DFT results

We ran r2SCAN+rVV10 on a Sn atom (bonded to 4 Cl, and to O of the surface) of intact adsorbed SnCl4 on α-cristobalite SiO$_2$ (101) with a trimethylsiloxy grafting density of 2.4 nm⁻² and a surface OH density of 2.4 nm⁻² (adsorbate coverage of 0.61 per nm²) (remark: one of several forms of this termination) and found that its minimum Sn–Cl bond length is 2.31 Å, its max. Sn-Cl bond distance is 2.34 Å, its adsorbate–surface Sn–O bond length is 2.40 Å and its perpendicular height above the outermost heavy atom of the adsorbate-free substrate is -1.2 Å.